reaction ZrCl* + H* → Zr* + HCl* on Al-terminated D023-ZrAl3(110) by harmonic transition-state theory on rev-vdW-DF2 (remark: this method missed its lab check on barriers; no saddle was found on the path) => log₁₀(k_−1/s⁻¹), reverse step, per site with θ = 1 for each reacting adsorbate, T = 300 °C 13.0
surface reaction SiH₃Cl(ads) → SiH₂Cl(ads) + H(ads) on Co/Si-terminated CoSi(100) with 13.7 Si adatoms per nm², 1.17 nm² of surface per periodic cell by harmonic transition-state theory on RPBE//rev-vdW-DF2 => log₁₀(k_−1/s⁻¹), reverse step, per site with θ = 1 for each reacting adsorbate, T = 300 °C -4.8, log10 of the reactive uptake coefficient per gas-surface collision at T = 300 °C -11.9
the reaction Ni(cyclo[C(CHCH3)CHCHCHCH])* → Ni* + cyclo[C(CHCH3)CHCHCHCH]* on Ni/Si-terminated NiSi(010) (axes b < a < c) by harmonic transition-state theory on r2SCAN+rVV10//rev-vdW-DF2 (remark: the same calculation in rev-vdW-DF2 missed its lab check on barriers; the barrier may be far too high, as the path may not begin at the reactant's lowest pose; the path may not begin at the reactant's pose) => log₁₀(k_−1/s⁻¹), reverse step, per site with θ = 1 for each reacting adsorbate, T = 300 °C 0.5
reaction Ru(cymene)(chd)* → Ru(cyclo[C(CH(CH3)2)CHCHC(CH2)CHCH])(chd)* + H* on Ru(0001), chd: 1,3-cyclohexadiene, cymene: p-cymene by harmonic transition-state theory on rev-vdW-DF2 (remark: this method missed its lab check on barriers; an adsorbate's ring lies on the surface, and has nearly left its metal) => log₁₀(k_−1/s⁻¹), reverse step, per site with θ = 1 for each reacting adsorbate, T = 300 °C -14.5
reaction Rh(MeCp)* → Rh* + (MeCp)* on Rh(100) by harmonic transition-state theory on optB88-vdW//rev-vdW-DF2 (remark: the same calculation in rev-vdW-DF2 missed its lab check on barriers) => log₁₀(k_−1/s⁻¹), reverse step, per site with θ = 1 for each reacting adsorbate, T = 300 °C 9.3
Ru(C₂H₅)Cl(CO)₃* + H* → RuCl(CO)₃* + C₂H₆* on RuAl(110) (Al/Ru termination) by harmonic transition-state theory on optB88-vdW//rev-vdW-DF2 (remark: the same calculation in rev-vdW-DF2 missed its lab check on barriers) => log₁₀(k_−1/s⁻¹), reverse step, per site with θ = 1 for each reacting adsorbate, T = 300 °C -3.3
Ir(cyclo[CH₂CH₂CHCHCH₂CHCHCH])(EtCp)* ⟶ Ir(EtCp)* + cyclo[CH₂CH₂CHCHCH₂CHCHCH]* over iridium(100) by harmonic transition-state theory on RPBE//rev-vdW-DF2 (remark: DFT didn't follow the whole path) => log₁₀(k_−1/s⁻¹), reverse step, per site with θ = 1 for each reacting adsorbate, T = 300 °C -14.0
reaction Hf(NH2)Cp2Cl2* → Hf(NH2)Cp2Cl* + Cl* on Hf/N-terminated HfN(100) by harmonic transition-state theory on r2SCAN+rVV10//rev-vdW-DF2 (remark: the same calculation in rev-vdW-DF2 missed its lab check on barriers) => log₁₀(k_−1/s⁻¹), reverse step, per site with θ = 1 for each reacting adsorbate, T = 300 °C 1.9
reaction Ti(N(CH3)2)2Cl2* + SiI3* → Ti(N(CH3)2)2Cl* + SiClI3* on Si-terminated C49-TiSi2(021) (axes a < c < b) by harmonic transition-state theory on r2SCAN+rVV10//rev-vdW-DF2 (remark: the same calculation in rev-vdW-DF2 missed its lab check on barriers; further bonds break past the saddle) => log₁₀(k_−1/s⁻¹), reverse step, per site with θ = 1 for each reacting adsorbate, T = 300 °C 13.1
H abstraction, Mo((CH₃)₃CN)2(N(CH₃)₂)2(ads) → Mo((CH₃)₃CN)2(CH₃NCH₂)(N(CH₃)₂)(ads) + H(ads), on Mo(110) with 14.3 Si atoms/nm² preadsorbed, 1.75 nm² of surface per periodic cell by harmonic transition-state theory on r2SCAN+rVV10//rev-vdW-DF2 (remark: the same calculation in rev-vdW-DF2 missed its lab check on clean surfaces' barriers; the surface itself rearranges; an adsorbed state may be short-lived) => log₁₀(k_−1/s⁻¹), reverse step, per site with θ = 1 for each reacting adsorbate, T = 300 °C -4.4
the reaction SiH2I2* → SiHI2* + H* on Si-terminated tetragonal MoSi2(112) precovered with 4.0 PF3 per nm², 1.24 nm² cell by harmonic transition-state theory on rev-vdW-DF2 (remark: this method missed its lab check on clean surfaces' barriers; the surface itself rearranges; the layer rearranges into a lower form than its reference; an adsorbed state may be short-lived; the layer has a lower arrangement that the search missed; the search may have missed a lower arrangement of the layer; only an estimate, as no saddle converged; may be too fast, as any rise to the separated fragments isn't counted) => log₁₀(k_−1/s⁻¹), reverse step, per site with θ = 1 for each reacting adsorbate, T = 300 °C -6.6
the reaction SiHCl3* → SiHCl2* + Cl* on Ni-terminated δ-Ni2Si(100) (axes b < a < c) precovered with 13.4 Si per nm², 1.05 nm² cell by harmonic transition-state theory on RPBE//rev-vdW-DF2 (remark: the surface itself rearranges) => log₁₀(k_−1/s⁻¹), reverse step, per site with θ = 1 for each reacting adsorbate, T = 300 °C -5.2
the reaction Co(CO)3(NO)* + O* → Co(CO)2(NO)* + CO2* on Co(0001) by harmonic transition-state theory on r2SCAN+rVV10//rev-vdW-DF2 (remark: the same calculation in rev-vdW-DF2 missed its lab check on barriers; a ligand is bound by another atom than usual; its magnetic state may differ from rev-vdW-DF2's; the path's real top is probably higher; only an estimate, as no saddle converged) => log₁₀(k_−1/s⁻¹), reverse step, per site with θ = 1 for each reacting adsorbate, T = 300 °C 5.0
reaction Co(iPr-dad)2* → Co(iPr-dad)* + iPr-dad* on Co/Si-terminated CoSi2(110), iPr-dad: 1,4-diisopropyl-1,4-diazabutadiene by harmonic transition-state theory on RPBE//rev-vdW-DF2 => log₁₀(k_−1/s⁻¹), reverse step, per site with θ = 1 for each reacting adsorbate, T = 300 °C -23.3, log10 of the reactive uptake coefficient per gas-surface collision at T = 300 °C -27.0
elementary step *SiH₂Br → *SiHBr + *H over Sc/Si-terminated ScSi(010) (lattice parameters ordered c < a < b) by harmonic transition-state theory on RPBE//rev-vdW-DF2 (remark: the saddle has no imaginary mode on a rigid slab; a lower minimum than the products' lies just after the saddle) => log₁₀(k_−1/s⁻¹), reverse step, per site with θ = 1 for each reacting adsorbate, T = 300 °C 9.8
reaction NbHCp2* → NbCp2* + H* on Si-terminated NbSi2(10-12) by harmonic transition-state theory on RPBE//rev-vdW-DF2 (remark: an adsorbate's ring lies on the surface, and has nearly left its metal; the surface itself rearranges; the barrier may be far too high, as the path may not begin at the reactant's lowest pose) => log₁₀(k_−1/s⁻¹), reverse step, per site with θ = 1 for each reacting adsorbate, T = 300 °C 5.8
reaction BC* → B* + C* on Al/Co-terminated CoAl(110) by harmonic transition-state theory on rev-vdW-DF2 (remark: this method missed its lab check on barriers; the saddle has no imaginary mode on a rigid slab) => log₁₀(k_−1/s⁻¹), reverse step, per site with θ = 1 for each reacting adsorbate, T = 300 °C -0.3
surface reaction AlBr₂_ads → AlBr_ads + Br_ads on single-crystal W(110) by harmonic transition-state theory on optB88-vdW//rev-vdW-DF2 (remark: the same calculation in rev-vdW-DF2 missed its lab check on barriers) => log₁₀(k_−1/s⁻¹), reverse step, per site with θ = 1 for each reacting adsorbate, T = 300 °C 9.3
the reaction NiCl2* → NiCl* + Cl* on Si-terminated NiSi2(111) precovered with 15.6 Si per nm², 1.15 nm² cell by harmonic transition-state theory on rev-vdW-DF2 (remark: this method missed its lab check on clean surfaces' barriers; an adsorbed state may be short-lived) => log₁₀(k_−1/s⁻¹), reverse step, per site with θ = 1 for each reacting adsorbate, T = 300 °C 8.9
reaction SiH₃Cl* → SiH₂Cl* + H* on Ru/Si-terminated CsCl-type RuSi(110) with 6.2 CO per nm² preadsorbed, 0.97 nm² of surface per periodic cell by harmonic transition-state theory on optB88-vdW//rev-vdW-DF2 (remark: the same calculation in rev-vdW-DF2 missed its lab check on clean surfaces' barriers) => log₁₀(k_−1/s⁻¹), reverse step, per site with θ = 1 for each reacting adsorbate, T = 300 °C 4.5, common logarithm of the reaction probability per surface collision from the gas phase at 300 °C, layer blocking not included -1.5
TaF* → Ta* + F* elementary step on the (101̄2) facet of TaSi₂ (Si termination, 3.9 Cl/nm² precoverage), 1.53 nm² of surface per periodic cell by harmonic transition-state theory on RPBE//rev-vdW-DF2 (remark: an adsorbed state may be short-lived) => log₁₀(k_−1/s⁻¹), reverse step, per site with θ = 1 for each reacting adsorbate, T = 300 °C 11.8
the reaction SiH2I2* → SiH2I* + I* on Si-terminated PtSi(011) (axes b < a < c) precovered with 15.8 Si per nm², 1.58 nm² cell by harmonic transition-state theory on r2SCAN+rVV10//rev-vdW-DF2 (remark: the same calculation in rev-vdW-DF2 missed its lab check on clean surfaces' barriers; the surface itself rearranges; the layer rearranges into a lower form than its reference; the search may have missed a lower arrangement of the layer) => log₁₀(k_−1/s⁻¹), reverse step, per site with θ = 1 for each reacting adsorbate, T = 300 °C -0.9
SiHCl₃(ads) → SiHCl₂(ads) + Cl(ads) on Mo₃Si(110) (Si termination, I precoverage 5.9 nm⁻²), 1.35 nm² of surface per periodic cell by harmonic transition-state theory on rev-vdW-DF2 (remark: this method missed its lab check on clean surfaces' barriers; an adsorbed state may be short-lived; the layer rearranges into a higher form than its reference, and a lower one may exist; only an estimate, as no saddle converged) => log₁₀(k_−1/s⁻¹), reverse step, per site with θ = 1 for each reacting adsorbate, T = 300 °C 9.7
reaction TiCp2* → Ti(cyclo[CCHCHCHCH])(Cp)* + H* on Si/Ti-terminated Ti5Si3(0001) by harmonic transition-state theory on r2SCAN+rVV10//rev-vdW-DF2 (remark: the same calculation in rev-vdW-DF2 missed its lab check on barriers; run without spin, with rev-vdW-DF2's change with spin added; the program warned about an electronic state; an adsorbate's ring lies on the surface, and has nearly left its metal) => log₁₀(k_−1/s⁻¹), reverse step, per site with θ = 1 for each reacting adsorbate, T = 300 °C -3.5